First-principles data

Calculations on ZnCoCr4O8 (F-43m) (temperature: 300, mass of: Cr, mass: 27.0) with Boltzmann equation in r²SCAN+U, with Cr's mass set to 27 (remark: without scattering by spins) yield a lattice thermal conductivity along the b axis at room temperature (BTE, r2SCAN+U) with the atomic mass of one element modified of 41.21 W m-1 K-1 and a lattice thermal conductivity along the c axis at room temperature (BTE, r2SCAN+U, one element's mass altered) of 41.21 W m-1 K-1.

With r²SCAN with spin-orbit coupling, we obtain for LiAlGe7 (P-43m) a r²SCAN bandgap E_g with SOC of 0.00 eV.

Calculations on ScRu2Ga (Fm-3m) with r²SCAN yield a ΔE_f of -0.46 eV per atom.

Calculations on BaGeO2 (Cmcm) (gap: HSE06, wavelength: 589, thickness: 500) with r²SCAN with independent particles and HSE06's gap, where absorption reaches 1 per μm (remark: by direct transitions alone, 0.03 eV above the indirect gap) yield a threshold energy hν for an absorption coefficient of 1 per micron of 1.34 eV.

Calculations on Cs2CuVTe4 (Pca2_1) (temperature: 300) with r²SCAN yield a LTC in the direction of easiest heat flow at room temperature from the phonon Boltzmann equation at the r2SCAN level of 0.21 W m-1 K-1, an average LTC at room temperature excluding isotope scattering, from r2SCAN Boltzmann transport calculations of 0.20 W m-1 K-1, a r2SCAN BTE 4ph share of heat-carrying phonon scattering at room temperature of 14.8 %, a phonon MFP at 50% of cumulative κ_L at room temperature from the Boltzmann transport equation with r2SCAN of 10.6 nm, a lattice thermal conductivity along the a axis at room temperature from the Boltzmann transport equation with r2SCAN of 0.19 W m-1 K-1 and a b-axis lattice thermal conductivity at room temperature from the Boltzmann transport equation with r2SCAN of 0.18 W m-1 K-1.

Calculations on LiBe2AlS4 (I-4) with r²SCAN yield a rigidity modulus of 43 GPa and a modulus of elasticity of 109 GPa.

With RPBE, we obtain for Sc2Mg6N (P-3m1) (compare: mixture) a V_0 (RPBE) of 21.31 Å^3/atom and a ΔE_f (RPBE) of -0.394 eV per atom.

Calculations on ZnAl2SiAs4 (I-42m) (temperature: 300) with HSE yield a largest principal value of the lattice thermal conductivity tensor at room temperature (HSE06, phonon BTE) of 30.13 W m-1 K-1, an average isotopically pure lattice thermal conductivity at room temperature (BTE, HSE06) of 31.13 W m-1 K-1, a fraction of the scattering of heat-carrying phonons arising from four-phonon (4ph) processes in an HSE06 Boltzmann transport calculation at room temperature of 10.0 %, a mean free path above which phonons carry half of the heat at room temperature (Boltzmann transport, HSE06) of 370.6 nm, a HSE06 lattice thermal conductivity in the a direction at room temperature from the phonon BTE of 29.98 W m-1 K-1 and a κ_ph,b (300 K, HSE06 BTE) of 29.98 W m-1 K-1.

Calculations on Y3Ge2C12 (P-3m1) (spin-orbit: if heavy) with phonons alone in r²SCAN, at 300 K yield a ρ_ph(300 K) from r2SCAN with any SOC correction of 19.07 uOhm cm and a r2SCAN electron mean free path at room temperature, including any spin-orbit correction of 20.2 nm.

Calculations on CaTm5MgS8 (Immm) with r²SCAN (remark: 4f moments left out) yield a total magnetic moment per atom of 0.00 μB per atom.

Calculations on Ta2B2C (R-3m) with r²SCAN yield a rigidity modulus of 213 GPa and a modulus of elasticity of 525 GPa.

Calculations on Ge2Te3 (P-31m) with Eliashberg theory (on r²SCAN's linear response, with PBEsol's spin-orbit correction) yield a r2SCAN λ⟨ω²⟩ with spin-orbit correction where applied of 80 meV² and a logarithmic average phonon frequency ω_log in r2SCAN, including any spin-orbit correction of 8.5 meV.

Calculations on Ho2BeAl2B7 (Amm2) with r²SCAN yield a mass per unit volume of 6.23 g/cm³, a signed distance to the hull of all other phases (positive above) of 39 meV/atom and a DOS at the Fermi level of 0.14 per eV per atom.

Calculations on GeSiB5 (Cm) with G0W0 with the Wannier-Mott model (from r²SCAN) (remark: estimated for the indirect exciton, with the direct one at 2.68 eV, and with the binding by the Wannier-Mott model) yield a theoretical E_g^opt (G0W0+BSE) of 2.08 eV.

Calculations on LaMgSb2 (Pbcm) with optB86b-vdW yield a theoretical energy band gap of 0.00 eV.

Calculations on Ba2ZrON2 (P4/nmm) with B3LYP yield a ΔE_f of -1.88 eV per atom.